DFT results

According to r2SCAN shifted to the HSE06 gap, NaZn(CO3)(OH) (Pc) has an onset of direct absorption at 1 per μm of 6.43 eV, a calculated onset above band gap of 0.81 eV, an onset of direct absorption at 10 per μm of 7.35 eV, a direct absorption at 589 nm of 0.00 per μm and an efficiency of an ideal solar cell 0.5 μm thick by direct absorption of 0.0 %.
At the r2SCAN+rVV10 shifted to the HSE06 gap level, C4H4CuO6 (P21212) shows an onset of direct absorption at 1 per μm of 4.10 eV, a calculated onset above band gap of 0.07 eV, an onset of direct absorption at 10 per μm of 5.11 eV, a direct absorption at 589 nm of 0.00 per μm and an efficiency of an ideal solar cell 0.5 μm thick by direct absorption of 0.0 %.
According to r2SCAN shifted to the HSE06 gap, GaVO4 (I-4) has an onset of direct absorption at 1 per μm of 5.27 eV, a calculated onset above band gap of 0.26 eV, an onset of direct absorption at 10 per μm of 5.32 eV, a direct absorption at 589 nm of 0.00 per μm and an efficiency of an ideal solar cell 0.5 μm thick by direct absorption of 0.0 %.
According to r2SCAN shifted to the HSE06 gap, Ba2B2O5 (P21/c) has an onset of direct absorption at 1 per μm of 6.42 eV, a calculated onset above band gap of 0.68 eV, an onset of direct absorption at 10 per μm of 7.13 eV, a direct absorption at 589 nm of 0.00 per μm and an efficiency of an ideal solar cell 0.5 μm thick by direct absorption of 0.0 %.
At the r2SCAN shifted to the HSE06 gap level, Th(AsO4)F (C2/m) shows an onset of direct absorption at 1 per μm of 7.08 eV, a calculated onset above band gap of 0.58 eV, an onset of direct absorption at 10 per μm of 7.51 eV, a direct absorption at 589 nm of 0.00 per μm and an efficiency of an ideal solar cell 0.5 μm thick by direct absorption of 0.0 %.
At the r2SCAN+rVV10 shifted to the HSE06 gap level, TlScGa2Br6 (R3) shows an onset of direct absorption at 1 per μm of 3.12 eV, a calculated onset above band gap of 0.18 eV, an onset of direct absorption at 10 per μm of 3.46 eV, a direct absorption at 589 nm of 0.00 per μm and an efficiency of an ideal solar cell 0.5 μm thick by direct absorption of 3.0 %.
According to r2SCAN+rVV10 shifted to the HSE06 gap, Cs2GeSe2S (C2/m) has an onset of direct absorption at 1 per μm of 3.30 eV, a calculated onset above band gap of 0.23 eV, an onset of direct absorption at 10 per μm of 3.78 eV, a direct absorption at 589 nm of 0.00 per μm and an efficiency of an ideal solar cell 0.5 μm thick by direct absorption of 2.2 %.
According to r2SCAN+U shifted to the HSE06 gap, monoclinic Sr2CoWO6 has an onset of direct absorption at 1 per μm of 3.65 eV, a calculated onset above band gap of 0.30 eV, an onset of direct absorption at 10 per μm of 4.10 eV, a direct absorption at 589 nm of 0.00 per μm and an efficiency of an ideal solar cell 0.5 μm thick by direct absorption of 0.7 %.
At the r2SCAN shifted to the HSE06 gap level, Rb2CuClF3 (Aea2) shows an onset of direct absorption at 1 per μm of 5.08 eV, a calculated onset above band gap of 0.48 eV, an onset of direct absorption at 10 per μm of 5.08 eV, a direct absorption at 589 nm of 0.00 per μm and an efficiency of an ideal solar cell 0.5 μm thick by direct absorption of 0.0 %.
At the r2SCAN shifted to the HSE06 gap level, SrCaMo2O8 (I-4m2) shows an onset of direct absorption at 1 per μm of 5.48 eV, a calculated onset above band gap of 0.13 eV, an onset of direct absorption at 10 per μm of 5.87 eV, a direct absorption at 589 nm of 0.00 per μm and an efficiency of an ideal solar cell 0.5 μm thick by direct absorption of 0.0 %.
According to r2SCAN shifted to the HSE06 gap, Ca3Pb(CO3)4 (R32) has an onset of direct absorption at 1 per μm of 5.91 eV, a calculated onset above band gap of 0.06 eV, an onset of direct absorption at 10 per μm of 5.93 eV, a direct absorption at 589 nm of 0.00 per μm and an efficiency of an ideal solar cell 0.5 μm thick by direct absorption of 0.0 %.
At the r2SCAN+rVV10 shifted to the HSE06 gap level, Tl2ZnBr3Cl (P21/m) shows an onset of direct absorption at 1 per μm of 4.33 eV, a calculated onset above band gap of 0.17 eV, an onset of direct absorption at 10 per μm of 4.74 eV, a direct absorption at 589 nm of 0.00 per μm and an efficiency of an ideal solar cell 0.5 μm thick by direct absorption of 0.0 %.
At the r2SCAN shifted to the HSE06 gap level, Ac2H2TeSe (P-3m1) shows an onset of direct absorption at 1 per μm of 2.96 eV, a calculated onset above band gap of 0.06 eV, an onset of direct absorption at 10 per μm of 3.63 eV, a direct absorption at 589 nm of 0.00 per μm and an efficiency of an ideal solar cell 0.5 μm thick by direct absorption of 4.8 %.
At the r2SCAN shifted to the HSE06 gap level, InTaO4 (Pbcn) shows an onset of direct absorption at 1 per μm of 5.08 eV, a calculated onset above band gap of 0.31 eV, an onset of direct absorption at 10 per μm of 5.27 eV, a direct absorption at 589 nm of 0.00 per μm and an efficiency of an ideal solar cell 0.5 μm thick by direct absorption of 0.0 %.
At the r2SCAN+rVV10 shifted to the HSE06 gap level, C10H10K2O8S2 (P21/c) shows an onset of direct absorption at 1 per μm of 3.63 eV, a calculated onset above band gap of 0.00 eV, an onset of direct absorption at 10 per μm of 3.94 eV, a direct absorption at 589 nm of 0.00 per μm and an efficiency of an ideal solar cell 0.5 μm thick by direct absorption of 0.8 %.
At the r2SCAN shifted to the HSE06 gap with spin–orbit coupling level, Sr2MgPuO6 (P21/c) shows an onset of direct absorption at 1 per μm of 3.75 eV, a calculated onset above band gap of 0.08 eV, an onset of direct absorption at 10 per μm of 5.35 eV, a direct absorption at 589 nm of 0.00 per μm and an efficiency of an ideal solar cell 0.5 μm thick by direct absorption of 0.4 %.
At the r2SCAN shifted to the HSE06 gap level, AcBO3 (Pnma) shows an onset of direct absorption at 1 per μm of 7.04 eV, a calculated onset above band gap of 0.39 eV, an onset of direct absorption at 10 per μm of 7.96 eV, a direct absorption at 589 nm of 0.00 per μm and an efficiency of an ideal solar cell 0.5 μm thick by direct absorption of 0.0 %.
According to r2SCAN shifted to the HSE06 gap, Cs3AcSb2O8 (P-3m1) has an onset of direct absorption at 1 per μm of 4.86 eV, a calculated onset above band gap of 0.29 eV, an onset of direct absorption at 10 per μm of 5.41 eV, a direct absorption at 589 nm of 0.00 per μm and an efficiency of an ideal solar cell 0.5 μm thick by direct absorption of 0.0 %.
At the r2SCAN shifted to the HSE06 gap level, Ca2Al2O5 (Fmmm) shows an onset of direct absorption at 1 per μm of 5.92 eV, a calculated onset above band gap of 0.77 eV, an onset of direct absorption at 10 per μm of 6.99 eV, a direct absorption at 589 nm of 0.00 per μm and an efficiency of an ideal solar cell 0.5 μm thick by direct absorption of 0.0 %.
At the r2SCAN+U shifted to the HSE06 gap level, Ba3Co3(TeO6)(PO4)2 (P321) shows an onset of direct absorption at 1 per μm of 4.77 eV, a calculated onset above band gap of 0.55 eV, an onset of direct absorption at 10 per μm of 5.10 eV, a direct absorption at 589 nm of 0.00 per μm and an efficiency of an ideal solar cell 0.5 μm thick by direct absorption of 0.0 %.
According to r2SCAN shifted to the HSE06 gap, Rb2AlH2F3 (Cmmm) has an onset of direct absorption at 1 per μm of 5.79 eV, a calculated onset above band gap of 0.04 eV, an onset of direct absorption at 10 per μm of 6.91 eV, a direct absorption at 589 nm of 0.00 per μm and an efficiency of an ideal solar cell 0.5 μm thick by direct absorption of 0.0 %.
At the r2SCAN+rVV10 shifted to the HSE06 gap level, Rb3K3PbBr8 (R-3m) shows an onset of direct absorption at 1 per μm of 4.89 eV, a calculated onset above band gap of 0.11 eV, an onset of direct absorption at 10 per μm of 4.97 eV, a direct absorption at 589 nm of 0.00 per μm and an efficiency of an ideal solar cell 0.5 μm thick by direct absorption of 0.0 %.
At the r2SCAN shifted to the HSE06 gap level, RaCoIO6 (P312) shows an onset of direct absorption at 1 per μm of 4.32 eV, a calculated onset above band gap of 0.35 eV, an onset of direct absorption at 10 per μm of 4.52 eV, a direct absorption at 589 nm of 0.00 per μm and an efficiency of an ideal solar cell 0.5 μm thick by direct absorption of 0.0 %.
According to r2SCAN shifted to the HSE06 gap with spin–orbit coupling, Pb(OH)Br (Pnma) has an onset of direct absorption at 1 per μm of 3.78 eV, a calculated onset above band gap of 0.03 eV, an onset of direct absorption at 10 per μm of 4.10 eV, a direct absorption at 589 nm of 0.00 per μm and an efficiency of an ideal solar cell 0.5 μm thick by direct absorption of 0.3 %.